Ge6MgRh4 [I-42m], neutral N interstitial (N_i), 33-atom supercell, referenced to the pure elements by PET-OMat-S (machine-learned potential) -> formation energy E_f 1.1 eV
CsCuSe [Cmcm], neutral Cs interstitial (Cs_i), 36-atom supercell, referenced to the pure elements by r2SCAN+D4 (remark: doubtful: it includes the strain energy of another functional's geometry) -> formation energy E_f 0.9 eV
AlBaGa2Zn [I-4m2], neutral Ba monovacancy (V_Ba), 25-atom supercell, referenced to the pure elements by r2SCAN+D3(BJ)+SOC (remark: doubtful: it includes the strain energy of another functional's geometry) -> formation energy E_f 3.8 eV
Sn3GeO5 [P21], neutral Sn vacancy (site 2 of 3), 36-atom cell, from the pure elements by PBEsol -> formation energy E_f 2.3 eV
CMo6N3Ti2 [C2], neutral N monovacancy (V_N) (next to 6 Mo), 36-atom supercell, referenced to the pure elements by PBEsol -> formation energy E_f 1.9 eV
LuH3 [P-3c1], neutral O interstitial, 24-atom cell, H-rich by r2SCAN -> formation energy E_f -3.2 eV
As3SSn4 [Cmmm], neutral S antisite on the Sn site (S_Sn) (next to 5 As and 1 S), 32-atom supercell, referenced to the pure elements by r2SCAN -> formation energy E_f 0.6 eV
Ag7Sn [Fm-3m], neutral Ag vacancy (next to 10 Ag and 2 Sn), 32-atom cell, Ag-rich by r2SCAN+SOC (remark: doubtful: it includes the strain energy of another functional's geometry) -> formation energy E_f 0.7 eV